## Ba2FeWO6 [Fm-3m], Bi substituting for Fe, 1 in 4
DFT-r2SCAN results
lattice constant a: 8.258 Å
mean distance from the doped site to its 6 nearest neighbours: 2.227 Å
change in volume per atom: 6.231 %

## tetragonal W2Rh9Zn [P4/mmm]
r²SCAN-L results
remark: doubtful: it includes the strain energy of another functional's geometry
formation energy: -0.23 eV/atom

## HfPt9Zn2 [P4/mmm], Ni substituting for Pt (site 3 of 4), 1 in 18
vdW-DF2 results
substitution energy: 0.23 eV

## MnCu3Al6 [P3m1]
DFT-PBEsol results
remark: without LO-TO splitting
highest zone-center phonon: 369 cm-1

## tetragonal Ir3PtGa4 [P4/mmm]
MACE-MPA-0 (machine-learned potential) results
elastic constant C44: 31.19 GPa
Poisson's ratio (Hill average): 0.404
longitudinal speed of sound in a polycrystal: 4.431 km/s
transverse speed of sound in a polycrystal: 1.776 km/s
elastic Debye temperature: 246.0 K

## pyrite-type SiN2, Si-site Al (Al_Si), 1 in every 8 substituted
r²SCAN+D4 results
calculated widest gap near the Fermi level: 5.538 eV
calculated gap between filled and empty levels: 0.000 eV

## AgCrTiS4 [P2/m], Cd substituting for Cr, 1 in 4
DFT-PBEsol results
substitution energy: 2.01 eV

## hexagonal Ca2PdCuP2 [P-6m2], Pd-site Ag (Ag_Pd), 1 in every 4 substituted
optB86b-vdW results
remark: doubtful
density of states within about 0.4 eV of the Fermi level: 0.208 states/eV per atom

## rhombohedral CsBiSTe [R3m], neutral Te-site vacancy (V_Te), supercell size: 28 atoms
DFT-r2SCAN results
mean outward shift of the defect site's first shell of neighbours: -0.228 Å
largest shift of a host atom: 0.540 Å

## tetragonal MgTiAu4 (110) surface [P4/mmm], 9.6 Å slab
HSE12s results
work function: 4.45 eV

## monoclinic Mg3CoF8 [C2/m]
DFT-r2SCAN results
volume: 10.9 Å³/atom

## rhombohedral BaBiO3 [R-3], Au substituting for Bi (site 2 of 2), 1 in 6
DFT (LDA) results
remark: doubtful: it includes the strain energy of another functional's geometry
substitution energy: 3.01 eV